Relaxed structures from a DFT study of interstitial Li at the C core of the basal 90° Shockley partial in SiC (P63mc)

They can include metastable forms and reference structures, such as a clean host or a free molecule. Learned potentials proposed many of the starting structures, and made any amorphous part.

The defect in the dipole's cell (C448LiSi448, charge -2, net moment 1 μB), relaxed in r2SCAN:
897
Lattice="19.5527 -20.1928 -1.5565 17.7566 20.1928 1.5522 0 0 12.3107" pbc="T T T"
C 8.881 -5.487 -0.052
Si 8.851 -2.348 -0.097
C 17.574 -17.965 -0.01
Si 19.366 -17.342 -0.002
C 19.454 -15.448 -0.006
Si 15.942 -14.793 -0.008
Si 21.243 -14.829 -0.006
C 15.973 -12.901 -0.01
C 21.287 -12.922 -0.009
Si 14.209 -12.27 -0.01
Si 19.516 -12.289 -0.009
Si 24.856 -12.316 -0.015
C 14.205 -10.396 -0.013
C 19.522 -10.395 -0.011
C 24.867 -10.402 -0.012
Si 12.429 -9.779 -0.013
Si 17.744 -9.764 -0.011
Si 23.085 -9.759 -0.011
Si 28.432 -9.766 -0.014
C 12.409 -7.905 -0.019
C 17.722 -7.871 -0.013
C 23.077 -7.847 -0.011
C 28.441 -7.836 -0.008
Si 8.883 -7.335 -0.03
Si 14.168 -7.27 -0.016
Si 19.491 -7.241 -0.012
Si 24.858 -7.201 -0.009
Si 30.232 -7.209 -0.016
C 14.126 -5.395 -0.017
C 19.44 -5.351 -0.013
C 24.831 -5.289 -0.005
C 30.258 -5.293 -0.019
Si 5.401 -4.814 -0.006
Si 10.626 -4.817 -0.034
Si 15.87 -4.741 -0.016
Si 21.204 -4.707 -0.013
Si 32.077 -4.691 -0.009
Si 26.62 -4.621 0.029
C 10.599 -2.966 -0.045
C 5.472 -2.933 0.006
C 15.773 -2.852 -0.014
C 21.094 -2.812 -0.017
C 32.157 -2.787 -0.013
Si 3.774 -2.238 0.027
Si 13.976 -2.239 -0.022
Si 19.274 -2.198 -0.013
Si 24.648 -2.117 0.009
Si 30.371 -2.108 -0.027
C 13.788 -0.356 0.005
C 19.073 -0.312 -0.011
C 35.999 -0.306 0
C 26.566 -2.688 0.089
C 4.02 -0.351 0.09
Si 5.929 0.209 0.156
Si 27.174 0.538 0.368
Si 9.311 0.199 1.303
C 8.033 -3.08 1.437
Si 25.087 0.533 1.399
C 20.224 -17.981 1.54
Si 22.033 -17.366 1.544
C 22.119 -15.467 1.537
C 16.806 -15.43 1.53
Si 23.92 -14.857 1.53
Si 18.585 -14.81 1.531
C 13.329 -12.879 1.529
C 18.627 -12.911 1.53
C 23.957 -12.942 1.526
Si 16.86 -12.28 1.528
Si 22.182 -12.299 1.529
C 11.55 -10.405 1.526
C 16.86 -10.395 1.526
C 22.192 -10.395 1.528
C 27.54 -10.413 1.525
Si 9.774 -9.8 1.525
Si 15.085 -9.77 1.526
Si 20.41 -9.762 1.528
Si 25.76 -9.759 1.527
C 9.762 -7.937 1.515
C 15.062 -7.887 1.522
C 20.393 -7.862 1.527
C 25.762 -7.836 1.529
Si 11.522 -7.301 1.519
Si 16.823 -7.252 1.524
Si 22.168 -7.227 1.527
Si 27.548 -7.192 1.535
C 6.24 -5.473 1.531
C 11.494 -5.436 1.514
C 16.773 -5.367 1.523
C 22.122 -5.332 1.527
C 27.556 -5.272 1.546
Si 8.014 -4.895 1.488
Si 13.23 -4.767 1.517
Si 18.527 -4.724 1.524
Si 23.895 -4.678 1.531
Si 29.382 -4.658 1.533
C 13.149 -2.881 1.52
C 18.417 -2.832 1.524
C 23.782 -2.783 1.532
C 29.451 -2.762 1.534
Si 11.362 -2.275 1.499
Si 16.61 -2.213 1.525
Si 21.946 -2.176 1.527
Si 33.11 -2.174 1.53
C 11.129 -0.398 1.544
C 16.404 -0.328 1.542
C 21.705 -0.293 1.524
C 33.353 -0.284 1.504
Si 19.907 0.328 1.53
Si 35.152 0.337 1.527
Si 29.926 0.397 1.526
C 8.964 2.108 1.468
C 14.393 2.179 1.539
C 19.734 2.221 1.533
C 24.916 2.386 1.548
Si 10.749 2.75 1.522
Si 16.16 2.819 1.535
Si 21.476 2.865 1.534
Si 31.858 2.895 1.544
C 5.249 4.688 1.545
C 10.692 4.66 1.532
C 16.075 4.712 1.536
C 21.403 4.75 1.542
C 31.923 4.782 1.545
Si 7.057 5.297 1.519
Si 12.472 5.311 1.534
Si 17.843 5.354 1.538
Si 23.153 5.404 1.549
Si 28.431 5.459 1.548
C 7.081 7.224 1.531
C 12.447 7.225 1.538
C 17.802 7.249 1.542
C 23.122 7.283 1.548
C 28.43 7.325 1.544
Si 10.656 7.848 1.538
Si 16.016 7.868 1.541
Si 21.345 7.886 1.544
Si 26.656 7.919 1.549
C 10.658 9.768 1.542
C 16.007 9.762 1.544
C 21.329 9.763 1.544
C 26.645 9.779 1.541
Si 14.229 10.4 1.544
Si 19.558 10.395 1.545
Si 24.87 10.388 1.543
C 14.248 12.305 1.548
C 19.567 12.284 1.548
C 24.865 12.254 1.541
Si 16.037 12.928 1.549
Si 21.343 12.898 1.548
C 2.871 -2.876 1.556
Si 6.357 -2.37 1.562
Si 27.66 -2.093 1.606
C 1.324 -0.319 1.562
Si 3.133 0.298 1.582
Si 14.57 0.282 1.552
C 3.347 2.189 1.563
C 30.083 2.29 1.558
Si 5.18 2.78 1.558
Si 26.668 2.992 1.6
C 26.67 4.848 1.573
C 16.089 14.82 1.553
C 21.379 14.776 1.552
Si 17.884 15.448 1.555
C 17.992 17.342 1.563
Si 16.247 17.994 1.558
C 28.155 -0.24 1.737
C 6.703 -0.541 1.826
C 8.24 -0.538 2.596
Si 8.784 -2.363 2.941
C 8.876 -5.494 3.04
Si 10.609 -4.819 3.045
C 10.562 -2.929 3.048
Si 24.69 -2.121 3.041
C 30.815 -0.251 3.016
C 24.42 -0.237 2.996
Si 22.568 0.36 3.041
Si 7.939 2.718 3
C 7.953 4.643 3.043
C 17.568 -17.964 3.069
Si 19.359 -17.341 3.073
C 19.451 -15.446 3.072
Si 15.952 -14.782 3.069
Si 21.241 -14.823 3.072
C 15.98 -12.895 3.069
C 21.286 -12.919 3.068
Si 14.212 -12.273 3.069
Si 19.514 -12.288 3.069
Si 24.856 -12.316 3.063
C 14.207 -10.399 3.066
C 19.521 -10.394 3.067
C 24.868 -10.402 3.066
Si 12.432 -9.785 3.062
Si 17.742 -9.764 3.066
Si 23.085 -9.759 3.067
Si 28.432 -9.765 3.066
C 12.414 -7.915 3.054
C 17.72 -7.872 3.063
C 23.077 -7.847 3.066
C 28.441 -7.836 3.074
Si 8.883 -7.343 3.056
Si 14.17 -7.274 3.057
Si 19.489 -7.241 3.064
Si 24.859 -7.203 3.068
Si 30.232 -7.21 3.076
C 14.128 -5.398 3.053
C 19.437 -5.352 3.064
C 24.834 -5.292 3.067
C 30.26 -5.294 3.085
Si 5.397 -4.824 3.08
Si 15.87 -4.741 3.06
Si 21.202 -4.709 3.065
Si 32.083 -4.7 3.076
Si 26.623 -4.624 3.075
C 5.469 -2.951 3.103
C 15.769 -2.849 3.062
C 21.087 -2.816 3.064
C 32.175 -2.806 3.081
C 26.575 -2.692 3.078
Si 3.767 -2.251 3.098
Si 13.97 -2.242 3.061
Si 19.27 -2.199 3.063
Si 30.408 -2.112 3.071
C 3.946 -0.354 3.13
C 13.706 -0.361 3.113
C 19.061 -0.314 3.06
C 35.985 -0.303 3.081
Si 11.818 0.22 3.134
Si 0.488 0.322 3.102
Si 17.259 0.311 3.065
Si 32.557 0.362 3.053
C 6.061 2.126 3.091
C 11.67 2.123 3.083
C 17.082 2.206 3.068
C 22.362 2.247 3.074
C 32.707 2.256 3.078
C 27.527 2.377 3.147
Si 13.459 2.779 3.077
Si 18.834 2.843 3.069
Si 24.078 2.93 3.097
Si 34.483 2.873 3.081
Si 29.279 2.998 3.092
C 13.383 4.681 3.074
C 18.749 4.731 3.075
C 24.037 4.802 3.099
C 29.303 4.852 3.083
Si 9.759 5.274 3.066
Si 15.161 5.333 3.076
Si 20.507 5.373 3.079
Si 25.789 5.445 3.106
Si 31.075 5.438 3.084
C 9.76 7.206 3.076
C 15.126 7.238 3.079
C 20.467 7.262 3.082
C 25.774 7.312 3.092
Si 7.979 7.856 3.074
Si 13.335 7.857 3.08
Si 18.687 7.877 3.08
Si 23.999 7.905 3.086
Si 29.315 7.924 3.083
C 13.332 9.764 3.083
C 18.672 9.763 3.083
C 23.984 9.77 3.082
Si 11.552 10.415 3.082
Si 16.898 10.397 3.083
Si 22.211 10.388 3.083
C 11.566 12.339 3.086
C 16.915 12.294 3.087
C 22.21 12.263 3.086
Si 13.363 12.948 3.085
Si 18.695 12.916 3.088
Si 23.984 12.863 3.081
C 13.407 14.847 3.087
C 18.744 14.804 3.093
Si 20.53 15.425 3.094
Si 15.216 15.465 3.091
C 15.319 17.362 3.093
Si 18.898 17.979 3.104
Si 5.741 0.231 3.189
Si 27.879 0.564 3.442
Si 8.303 0.202 4.344
C 8.041 -3.019 4.528
Si 29.967 0.54 4.473
C 8.79 2.075 4.533
C 20.219 -17.977 4.612
Si 22.027 -17.357 4.62
C 22.116 -15.462 4.61
C 16.805 -15.433 4.609
Si 23.916 -14.852 4.605
Si 18.585 -14.809 4.612
C 13.327 -12.887 4.608
C 18.627 -12.911 4.609
C 23.956 -12.939 4.603
Si 16.86 -12.279 4.608
Si 22.18 -12.298 4.607
C 11.553 -10.407 4.603
C 16.86 -10.394 4.606
C 22.192 -10.395 4.606
C 27.539 -10.414 4.603
Si 9.776 -9.807 4.603
Si 15.084 -9.769 4.603
Si 20.41 -9.762 4.605
Si 25.76 -9.758 4.605
C 9.766 -7.948 4.593
C 15.061 -7.885 4.599
C 20.394 -7.86 4.603
C 25.761 -7.834 4.607
Si 11.526 -7.315 4.589
Si 16.823 -7.253 4.601
Si 22.171 -7.225 4.605
Si 27.544 -7.183 4.613
C 6.249 -5.469 4.611
C 11.504 -5.453 4.579
C 16.773 -5.368 4.599
C 22.129 -5.327 4.603
C 27.535 -5.249 4.625
Si 8.014 -4.874 4.572
Si 13.245 -4.791 4.595
Si 18.528 -4.725 4.601
Si 23.907 -4.671 4.604
Si 29.338 -4.609 4.61
C 2.871 -2.87 4.636
C 13.18 -2.912 4.597
C 18.418 -2.833 4.601
C 23.817 -2.768 4.595
C 29.335 -2.636 4.606
Si 11.408 -2.362 4.611
Si 6.359 -2.304 4.635
Si 16.615 -2.215 4.599
Si 21.96 -2.174 4.595
Si 33.119 -2.174 4.611
C 16.424 -0.328 4.601
C 21.71 -0.294 4.569
C 33.349 -0.283 4.609
Si 14.609 0.287 4.606
Si 19.913 0.328 4.585
Si 35.146 0.34 4.621
Si 25.125 0.387 4.597
C 3.357 2.188 4.647
C 14.412 2.182 4.605
C 19.732 2.221 4.605
C 24.962 2.285 4.629
C 30.141 2.39 4.621
Si 10.686 2.677 4.595
Si 5.195 2.779 4.645
Si 16.173 2.824 4.607
Si 21.472 2.865 4.61
Si 31.893 2.938 4.62
C 10.657 4.617 4.609
C 5.254 4.686 4.627
C 16.08 4.715 4.613
C 21.401 4.751 4.617
C 26.668 4.835 4.649
C 31.942 4.81 4.621
Si 7.062 5.289 4.6
Si 12.455 5.292 4.611
Si 17.847 5.356 4.615
Si 23.148 5.417 4.625
Si 28.432 5.449 4.632
C 7.082 7.219 4.612
C 12.438 7.214 4.616
C 17.804 7.251 4.619
C 23.119 7.29 4.625
C 28.43 7.318 4.624
Si 10.654 7.85 4.615
Si 16.017 7.869 4.618
Si 21.343 7.889 4.622
Si 26.656 7.917 4.627
C 10.658 9.769 4.62
C 16.007 9.763 4.621
C 21.327 9.764 4.623
C 26.646 9.776 4.618
Si 14.229 10.402 4.621
Si 19.557 10.395 4.623
Si 24.87 10.384 4.621
C 14.248 12.308 4.624
C 19.566 12.283 4.626
C 24.864 12.25 4.619
Si 16.036 12.929 4.626
Si 21.341 12.895 4.626
C 16.088 14.821 4.629
C 21.376 14.772 4.632
Si 17.883 15.45 4.633
C 17.989 17.346 4.641
Si 16.241 17.995 4.635
Si 27.384 -2.066 4.672
C 6.558 -0.408 4.742
C 1.338 -0.319 4.651
Si 3.157 0.297 4.68
Si 26.673 2.974 4.673
C 11.023 -0.532 4.807
C 26.897 -0.234 4.797
C 9.482 -0.57 5.518
Si 8.967 -2.403 5.989
C 17.572 -17.965 6.145
Si 15.943 -14.794 6.148
C 15.974 -12.902 6.146
C 21.287 -12.921 6.147
Si 14.21 -12.272 6.145
Si 19.515 -12.289 6.147
Si 24.855 -12.316 6.142
C 14.206 -10.397 6.143
C 19.522 -10.395 6.144
C 24.867 -10.402 6.144
Si 12.431 -9.784 6.142
Si 17.743 -9.764 6.143
Si 23.085 -9.759 6.144
Si 28.432 -9.766 6.142
C 12.411 -7.911 6.137
C 17.721 -7.871 6.14
C 23.077 -7.847 6.144
C 28.441 -7.836 6.147
Si 8.883 -7.351 6.129
Si 14.17 -7.276 6.14
Si 19.491 -7.241 6.142
Si 24.858 -7.201 6.146
Si 30.232 -7.209 6.14
C 8.887 -5.505 6.106
C 14.13 -5.4 6.139
C 19.44 -5.351 6.14
C 24.831 -5.289 6.15
C 30.257 -5.293 6.136
Si 10.643 -4.883 6.137
Si 5.4 -4.814 6.147
Si 15.876 -4.745 6.14
Si 21.206 -4.708 6.141
Si 32.076 -4.691 6.146
C 10.655 -3.054 6.139
C 15.782 -2.855 6.141
C 21.097 -2.813 6.136
C 32.156 -2.787 6.142
Si 13.994 -2.251 6.14
Si 19.279 -2.198 6.136
Si 30.37 -2.108 6.128
C 13.812 -0.361 6.148
C 19.088 -0.312 6.131
C 24.241 -0.263 6.1
C 30.635 -0.217 6.081
Si 17.283 0.312 6.132
Si 22.5 0.35 6.122
Si 32.491 0.373 6.129
C 11.706 2.124 6.125
C 17.087 2.206 6.144
C 22.352 2.246 6.146
Si 7.952 2.713 6.115
Si 13.482 2.795 6.136
Si 18.838 2.842 6.147
C 7.96 4.639 6.14
C 13.39 4.69 6.148
Si 9.761 5.279 6.144
Si 15.167 5.338 6.15
Si 19.364 -17.341 6.154
C 19.454 -15.448 6.15
Si 21.242 -14.827 6.151
Si 26.62 -4.621 6.185
C 5.472 -2.931 6.158
C 26.567 -2.688 6.244
Si 3.772 -2.24 6.18
Si 24.649 -2.117 6.164
C 4.024 -0.347 6.242
C 35.992 -0.306 6.152
Si 12.008 0.228 6.186
Si 0.475 0.325 6.17
C 6.092 2.14 6.204
C 32.695 2.256 6.157
C 27.518 2.355 6.225
Si 24.071 2.934 6.151
Si 29.273 2.949 6.176
Si 34.477 2.867 6.16
C 18.751 4.73 6.154
C 24.034 4.803 6.157
C 29.296 4.822 6.169
Si 20.509 5.373 6.157
Si 25.789 5.444 6.181
Si 31.068 5.425 6.161
C 9.761 7.208 6.152
C 15.128 7.24 6.156
C 20.468 7.261 6.161
C 25.774 7.311 6.168
Si 7.979 7.857 6.152
Si 13.337 7.857 6.153
Si 18.687 7.877 6.159
Si 23.998 7.903 6.164
Si 29.316 7.923 6.16
C 13.334 9.762 6.158
C 18.672 9.763 6.161
C 23.984 9.768 6.161
Si 11.554 10.41 6.16
Si 16.898 10.398 6.161
Si 22.212 10.388 6.161
C 11.572 12.328 6.164
C 16.914 12.295 6.164
C 22.213 12.265 6.163
Si 13.365 12.946 6.165
Si 18.695 12.917 6.166
Si 23.988 12.863 6.16
C 13.411 14.844 6.17
C 18.744 14.805 6.17
Si 20.529 15.428 6.173
Si 15.217 15.465 6.17
C 15.323 17.361 6.173
Si 18.897 17.979 6.184
Si 5.906 0.242 6.313
Si 27.174 0.537 6.524
Si 9.404 0.162 7.317
C 8.063 -3.026 7.54
Si 8.025 -4.873 7.627
Si 25.086 0.533 7.556
C 8.989 2.075 7.593
C 20.223 -17.981 7.695
Si 22.032 -17.367 7.701
C 22.118 -15.468 7.693
C 16.807 -15.43 7.686
Si 23.919 -14.857 7.689
Si 18.585 -14.81 7.687
C 13.33 -12.879 7.685
C 18.627 -12.911 7.686
C 23.957 -12.943 7.683
Si 16.86 -12.28 7.684
Si 22.181 -12.299 7.686
C 11.551 -10.405 7.683
C 16.861 -10.395 7.682
C 22.192 -10.396 7.684
C 27.54 -10.414 7.681
Si 9.774 -9.803 7.683
Si 15.085 -9.771 7.682
Si 20.41 -9.763 7.683
Si 25.761 -9.76 7.683
C 9.764 -7.94 7.674
C 15.063 -7.889 7.678
C 20.392 -7.862 7.682
C 25.762 -7.836 7.685
Si 11.529 -7.316 7.684
Si 16.825 -7.254 7.679
Si 22.168 -7.228 7.682
Si 27.548 -7.192 7.69
C 6.25 -5.46 7.681
C 11.508 -5.458 7.685
C 16.778 -5.371 7.677
C 22.122 -5.332 7.682
C 27.556 -5.272 7.702
Si 13.242 -4.78 7.679
Si 18.532 -4.727 7.679
Si 23.895 -4.678 7.686
Si 29.382 -4.658 7.689
C 2.864 -2.877 7.703
C 13.177 -2.891 7.682
C 18.43 -2.835 7.676
C 23.782 -2.783 7.687
C 29.451 -2.762 7.69
Si 6.364 -2.357 7.698
Si 11.4 -2.304 7.674
Si 16.631 -2.217 7.676
Si 21.947 -2.176 7.681
Si 33.109 -2.174 7.686
C 11.206 -0.406 7.717
C 1.31 -0.318 7.707
C 16.463 -0.329 7.668
C 21.706 -0.294 7.678
C 33.352 -0.284 7.659
Si 3.11 0.304 7.724
Si 14.668 0.29 7.667
Si 19.909 0.327 7.683
Si 35.149 0.337 7.683
Si 29.926 0.397 7.682
C 3.339 2.195 7.713
C 14.41 2.183 7.679
C 19.734 2.22 7.688
C 30.083 2.29 7.714
C 24.915 2.386 7.703
Si 5.169 2.798 7.711
Si 10.781 2.76 7.654
Si 16.173 2.826 7.684
Si 21.477 2.864 7.689
Si 31.858 2.894 7.7
C 5.245 4.698 7.7
C 10.695 4.66 7.681
C 16.08 4.717 7.69
C 21.403 4.749 7.697
C 26.669 4.848 7.729
C 31.924 4.782 7.701
Si 7.056 5.297 7.677
Si 12.477 5.315 7.689
Si 17.848 5.357 7.693
Si 23.154 5.404 7.705
Si 28.431 5.459 7.704
C 7.081 7.223 7.689
C 12.448 7.226 7.694
C 17.804 7.251 7.697
C 23.123 7.282 7.704
C 28.431 7.325 7.699
Si 10.656 7.849 7.693
Si 16.017 7.869 7.696
Si 21.346 7.887 7.7
Si 26.656 7.917 7.705
C 10.658 9.768 7.698
C 16.007 9.763 7.699
C 21.329 9.763 7.7
C 26.646 9.776 7.698
Si 14.229 10.4 7.699
Si 19.558 10.395 7.701
Si 24.869 10.383 7.699
C 24.865 12.248 7.697
C 14.248 12.305 7.703
C 19.568 12.284 7.704
Si 16.036 12.928 7.704
Si 21.344 12.897 7.703
C 16.087 14.82 7.708
C 21.38 14.776 7.707
Si 17.882 15.448 7.71
C 17.987 17.342 7.717
Si 16.242 17.995 7.712
Si 27.66 -2.093 7.762
Si 26.667 2.991 7.756
C 6.739 -0.519 7.928
C 28.155 -0.24 7.892
C 8.288 -0.526 8.668
Si 8.801 -2.346 9.092
C 17.569 -17.965 9.226
Si 19.361 -17.343 9.23
C 19.452 -15.448 9.228
Si 15.952 -14.783 9.225
Si 21.241 -14.826 9.229
C 15.98 -12.895 9.224
C 21.286 -12.921 9.224
Si 14.212 -12.273 9.225
Si 19.514 -12.289 9.225
Si 24.858 -12.319 9.219
C 14.207 -10.399 9.222
C 19.522 -10.395 9.223
C 24.868 -10.404 9.222
Si 12.433 -9.785 9.222
Si 17.743 -9.765 9.222
Si 23.086 -9.76 9.222
Si 28.432 -9.766 9.221
C 12.417 -7.916 9.219
C 17.721 -7.872 9.22
C 23.077 -7.848 9.222
C 28.441 -7.836 9.229
Si 8.882 -7.33 9.209
Si 14.172 -7.274 9.217
Si 19.49 -7.242 9.22
Si 24.859 -7.203 9.223
Si 30.232 -7.21 9.232
C 8.874 -5.473 9.187
C 14.135 -5.399 9.213
C 19.439 -5.353 9.22
C 24.833 -5.292 9.223
C 30.26 -5.294 9.24
Si 5.397 -4.82 9.227
Si 10.614 -4.809 9.206
Si 15.88 -4.746 9.217
Si 21.203 -4.709 9.221
Si 32.083 -4.7 9.232
Si 26.622 -4.624 9.23
C 5.466 -2.95 9.231
C 10.565 -2.928 9.192
C 15.797 -2.859 9.215
C 21.09 -2.817 9.22
C 32.176 -2.806 9.237
C 26.574 -2.691 9.233
Si 14.013 -2.253 9.221
Si 3.76 -2.25 9.238
Si 19.274 -2.2 9.22
Si 24.688 -2.121 9.197
Si 30.408 -2.112 9.227
C 13.892 -0.366 9.195
C 19.067 -0.316 9.217
C 30.815 -0.251 9.172
C 35.984 -0.303 9.235
C 24.418 -0.238 9.153
Si 12.107 0.185 9.243
Si 17.27 0.31 9.222
Si 22.564 0.359 9.199
Si 32.558 0.362 9.209
C 6.051 2.128 9.23
C 11.699 2.119 9.216
C 17.082 2.205 9.224
C 22.361 2.246 9.231
C 32.707 2.256 9.234
Si 7.927 2.693 9.157
Si 13.477 2.788 9.226
Si 18.834 2.842 9.225
Si 34.484 2.872 9.237
Si 29.279 2.998 9.248
C 7.958 4.624 9.193
C 13.392 4.686 9.227
C 18.749 4.73 9.231
C 29.303 4.852 9.239
Si 9.76 5.268 9.219
Si 15.168 5.337 9.231
Si 20.507 5.373 9.235
Si 31.075 5.438 9.239
C 9.761 7.201 9.23
C 15.128 7.24 9.234
C 20.467 7.262 9.238
C 25.774 7.312 9.248
Si 7.979 7.855 9.23
Si 13.337 7.858 9.235
Si 18.687 7.878 9.236
Si 23.998 7.904 9.243
Si 29.315 7.923 9.239
C 13.333 9.765 9.238
C 18.672 9.763 9.239
C 23.985 9.769 9.239
Si 11.553 10.415 9.238
Si 16.898 10.398 9.239
Si 22.212 10.39 9.239
C 11.566 12.339 9.241
C 16.915 12.294 9.242
C 22.214 12.268 9.241
Si 13.363 12.948 9.241
Si 18.695 12.916 9.243
Si 23.989 12.869 9.236
C 13.406 14.847 9.243
C 18.743 14.803 9.247
Si 20.527 15.425 9.247
Si 15.215 15.465 9.246
C 15.317 17.362 9.249
C 3.916 -0.353 9.251
Si 5.7 0.241 9.277
Si 0.486 0.322 9.257
C 27.527 2.377 9.302
Si 24.077 2.929 9.253
C 24.036 4.801 9.255
Si 25.789 5.445 9.262
Si 18.891 17.979 9.255
Li 9.967 0.788 9.496
Si 27.879 0.564 9.598
Si 29.967 0.54 10.628
C 9.765 -7.937 10.745
Si 11.524 -7.299 10.749
C 11.501 -5.435 10.739
Si 8.01 -4.848 10.723
Si 13.242 -4.771 10.749
C 8.026 -2.994 10.67
C 13.174 -2.903 10.743
Si 11.394 -2.246 10.731
C 11.314 -0.437 10.7
C 21.705 -0.294 10.729
Si 8.166 0.137 10.67
Si 19.905 0.326 10.748
C 8.791 2.045 10.693
C 20.223 -17.979 10.769
Si 22.033 -17.364 10.776
C 22.119 -15.467 10.766
C 16.805 -15.433 10.765
Si 23.92 -14.859 10.761
Si 18.585 -14.81 10.767
C 13.326 -12.886 10.764
C 18.626 -12.911 10.764
C 23.957 -12.943 10.758
Si 16.86 -12.279 10.764
Si 22.182 -12.3 10.762
C 11.551 -10.405 10.76
C 16.861 -10.394 10.761
C 22.193 -10.396 10.761
C 27.539 -10.415 10.757
Si 9.775 -9.8 10.758
Si 15.085 -9.768 10.76
Si 20.411 -9.762 10.761
Si 25.761 -9.759 10.76
C 15.062 -7.885 10.758
C 20.394 -7.86 10.76
C 25.761 -7.834 10.763
Si 16.824 -7.253 10.759
Si 22.171 -7.225 10.761
Si 27.544 -7.183 10.768
C 6.247 -5.461 10.761
C 16.775 -5.37 10.759
C 22.128 -5.327 10.76
C 27.535 -5.249 10.78
Si 18.529 -4.726 10.759
Si 23.906 -4.671 10.76
Si 29.338 -4.609 10.765
C 2.876 -2.87 10.787
C 18.423 -2.834 10.76
C 23.815 -2.768 10.751
C 29.335 -2.636 10.762
Si 6.332 -2.307 10.77
Si 16.622 -2.217 10.762
Si 21.958 -2.174 10.753
Si 33.12 -2.174 10.768
Si 27.383 -2.066 10.828
C 6.411 -0.421 10.804
C 1.34 -0.32 10.802
C 16.44 -0.331 10.767
C 33.351 -0.283 10.766
Si 3.163 0.29 10.832
Si 14.63 0.281 10.777
Si 35.15 0.339 10.779
Si 25.124 0.387 10.753
C 3.36 2.182 10.799
C 14.408 2.179 10.764
C 19.729 2.22 10.763
C 24.962 2.285 10.785
C 30.141 2.39 10.776
Si 10.73 2.699 10.781
Si 5.198 2.766 10.803
Si 16.17 2.822 10.765
Si 21.469 2.864 10.767
Si 31.893 2.938 10.776
Si 26.673 2.974 10.829
C 10.663 4.622 10.762
C 5.256 4.678 10.782
C 16.081 4.714 10.768
C 21.4 4.75 10.773
C 26.667 4.835 10.804
C 31.942 4.811 10.776
Si 7.065 5.278 10.756
Si 12.464 5.295 10.767
Si 17.847 5.355 10.771
Si 23.147 5.416 10.781
Si 28.432 5.45 10.788
C 7.084 7.213 10.765
C 12.44 7.214 10.771
C 17.804 7.251 10.774
C 23.119 7.29 10.781
C 28.43 7.319 10.78
Si 10.654 7.848 10.77
Si 16.018 7.869 10.774
Si 21.343 7.89 10.778
Si 26.656 7.918 10.784
C 10.658 9.768 10.775
C 16.008 9.764 10.777
C 21.328 9.766 10.778
C 26.645 9.777 10.775
Si 14.229 10.402 10.777
Si 19.557 10.395 10.778
Si 24.87 10.388 10.776
C 14.248 12.308 10.78
C 19.567 12.283 10.781
C 24.866 12.256 10.774
Si 16.036 12.929 10.781
Si 21.342 12.896 10.781
C 16.088 14.821 10.785
C 21.377 14.773 10.783
Si 17.883 15.45 10.788
C 17.989 17.346 10.795
Si 16.241 17.995 10.79
C 26.897 -0.234 10.952
C 8.8 -0.574 12.12
C 30.636 -0.217 12.236
C 24.24 -0.262 12.255
Si 11.936 0.224 12.26
Si 0.486 0.322 12.329
Si 17.259 0.309 12.31
Si 22.499 0.35 12.279
Si 32.492 0.373 12.284
C 11.697 2.137 12.302
C 17.078 2.204 12.307
C 22.352 2.246 12.302
C 32.695 2.257 12.313
Si 7.957 2.695 12.283
Si 13.471 2.787 12.302
Si 18.832 2.84 12.306
Si 24.071 2.934 12.307
Si 29.273 2.949 12.331
Si 34.478 2.867 12.316
C 7.962 4.632 12.292
C 13.39 4.687 12.305
C 18.748 4.728 12.31
C 24.034 4.803 12.313
C 29.296 4.822 12.325
Si 9.76 5.275 12.305
Si 15.165 5.336 12.306
Si 20.507 5.372 12.313
Si 25.789 5.444 12.336
Si 31.067 5.426 12.317
C 9.762 7.205 12.308
C 15.128 7.239 12.311
C 20.467 7.26 12.316
C 25.773 7.311 12.324
Si 7.979 7.855 12.306
Si 13.337 7.856 12.31
Si 18.686 7.877 12.315
Si 23.998 7.905 12.32
Si 29.315 7.925 12.316
C 13.334 9.762 12.313
C 18.672 9.763 12.317
C 23.985 9.771 12.316
Si 11.555 10.41 12.315
Si 16.898 10.398 12.317
Si 22.212 10.391 12.317
C 11.572 12.328 12.319
C 16.915 12.295 12.32
C 22.214 12.268 12.318
Si 13.366 12.946 12.321
Si 18.696 12.917 12.321
Si 23.989 12.871 12.315
C 13.412 14.844 12.325
C 18.745 14.805 12.325
Si 20.531 15.429 12.327
Si 15.218 15.465 12.325
C 15.324 17.361 12.33
Si 18.9 17.979 12.338
C 6.101 2.12 12.357
C 27.518 2.355 12.38
